- Ti2SiGe3 in C2: DFT (PBE) smallest interatomic separation 2.614 angstrom